According to ωB97X-D3(BJ), the gas-phase reaction Si(OCH₃)₄ + HCl → SiCl(OCH₃)₃ + CH₃OH has a new Si–Cl bond length in the first product of 2.06 Å, a Mayer's bond order for the new silicon-chlorine bond in the first-listed product of 1.11, a Hirshfeld atomic charge of silicon in product 1 of 0.51 e, a r_H–O (new bond in product 2) of 0.96 Å and a MBO(H–O) for the new bond in the second product of 0.98.

At the r²SCAN level, an O atom (neighbours Zn at 1.95 Å (which has 4 O), Zn at 1.95 Å (4 O), Zn at 2.03 Å (5 O), Zn at 2.29 Å (4 O); 3.33 Å from the defect) at an O vacancy holding one H (charge +1; as H on metal; the missing O was bonded to 1 In and 3 Zn; nearest metals Zn at 2.1 Å, Zn at 2.2 Å, Zn at 2.4 Å, In at 2.4 Å and Zn at 3.1 Å) in amorphous In-Zn mixed oxide with a molar In-to-Zn ratio of 1:5 (remark: not checked against measurements; a learned potential made the glass; without the cell's charged background, about 0.2 eV higher per unit of positive charge; with the core hole its sign may differ) shows an initial-state O 1s binding energy relative to the average for oxygen in the defect-free film of 0.14 eV and a ΔEB(O 1s, initial state) with respect to the same site in the defect-free cell of 0.82 eV.

At the r²SCAN level, a free-standing (11-20) slab, 0.64 nm thick, of IrAl₃ (space group P6₃/mmc) (number of atomic layers: 3, T: 300 K, transport axis: [1-100]) (remark: not checked against measurements) shows a width-normalised Sharvin conductance GSh/W of 4.65 G₀/nm, a ballistic conductance per unit cross-sectional area of 0.563 ×10¹⁵ S/m², a ballistic G/A as a fraction of the bulk value of 2.41 and a σ/σ_bulk in the constant relaxation time approximation with τ = τ_bulk of 2.06.

According to PBE0-D3(BJ)//ωB97X-D3(BJ), an intermediate of the gas-phase reaction Hf(CH3O)(MeCp)2(CH3) + HOSiH2OSiH2OH → Hf(OSiH2OSiH2OH)(CH3O)(MeCp)2 + CH4 (singlet, whose only reacting bonds are the old H-O and the new H-C, off the path; path: direct proton transfer from the second OH; second reactant: a molecular model of a pair of neighbouring silanols; surface modeled: silica) (remark: not checked against measurements) has an enthalpy relative to the separated reactants at 298 K of -218.5 kJ/mol.

According to rev-vdW-DF2//r2SCAN+rVV10, the reaction Cu* + Br* + Hacac(g) → Cu vacancy + Cu(acac)(g) + HBr(g) at a top Cu atom (originally bonded to 3 Br) on CuBr(110) (1.78 nm² cell) (remark: r2SCAN+rVV10 missed its lab check on which materials etch; the whole slab distorted, so it may not be the real surface) has a net reaction energy per atom removed of 2.86 eV.

According to ωB97M-V/C-PCM//B3LYP-D4, the Si-N cleavage reaction in silicon nitride wet etching by aqueous H₂PO₄⁻ (model cluster Si(NH₂)(OH)₂-NH₂) (1 M etchant, 3 more waters treated explicitly, associative channel) (remark: this method missed its lab check) has a relative Gibbs energy of the post-reaction complex (25 °C, separated reactants as zero) of -55.1 kJ/mol.

At the DD-PBE0 on HSE06 geometries level, a Cuᵢ-Sn_Si pair in c-Si (charge 0, spin 1/2, about C2v symmetry, nucleus: Si with 4 Si at 2.36 Å, 4.71 Å from the atom with the most spin, mean of 2 alike) (remark: probably depends on the cell's size) shows a Voronoi atomic spin population ρ of 0.005 electrons.

At the HISS level, O vacancy with added H near the amorphous ZrO₂/amorphous Al₂O₃ interface (5.4 Å from interface 1 on the amorphous ZrO₂ side) (remark: one site in one model; a metastable level in HSE06; the passivant doesn't stay bonded at the defect; includes a wider rearrangement of the stack; the same calculation in HSE06 missed its lab check) shows an E(+3/+2) − EV, with EV of amorphous ZrO₂ of 4.65 eV.

According to DD-PBE0 on HSE06 geometries, a Zr_Al-C_N pair in wurtzite AlN (space group P6₃mc) (charge -1, spin 1/2, about Cs symmetry, nucleus: Al with 4 N at 1.87 to 1.93 Å, 2.91 Å from the atom with the most spin, mean of 2 alike) (remark: the isotropic part lacks core polarization) has a ²⁷Al isotropic hyperfine coupling constant of -2.13 MHz and a ²⁷Al anisotropic hyperfine constant b (A∥ = a + 2b) of 2.36 MHz.

At the PBEsol on rescaled r2SCAN geometries level, Cl at a vacancy trap on the C sublattice of Mo₂C (space group Pbcn) (remark: not checked against measurements; the lowest interstitial has a host atom off its site, which may take a high barrier to reach; in the undisturbed crystal it would dissolve less, bind to vacancies more strongly and perhaps move faster) shows a common logarithm of the vacancy content per matrix atom that puts half of the Cl in Cl–vacancy complexes at 100 °C of -21.9, a common logarithm of the vacancy content per matrix atom that puts half of the Cl in Cl–vacancy complexes at 400 °C of -12.2 and a common logarithm of the vacancy content per matrix atom that puts half of the Cl in Cl–vacancy complexes at 800 °C of -7.8.

At the HSE06-D3(BJ)//r2SCAN+rVV10 level, the reaction Al* + N2H4(g) → Al(N2H4)* at a top Al atom (originally bonded to 3 F and 3 O) on fluorinated α-Al2O3(0001), with 10.2 F per nm² (in a rebuilt form of the surface, 1.37 nm² cell) (remark: not checked against measurements; the surface has many rebuilt forms, and lower ones may exist) shows a reaction energy of ligand uptake of -2.67 eV.

At the r2SCAN on HSE06 geometries level, Al on Ti's site next to Ga on Ti's site in rutile TiO2 (space group P42/mnm) (charge -1, spin 1/2, about C1 symmetry, nucleus: Ti with 6 O at 1.89 to 2.00 Å, 4.45 Å from the atom with the most spin) (remark: this charge is never the stable one; in a test radical the isotropic part was over 25% off the all-electron value) shows an isotropic HFCC of titanium-47 of -0.60 MHz and a ⁴⁷Ti anisotropic hyperfine coupling b (A∥ = a + 2b) of -0.18 MHz.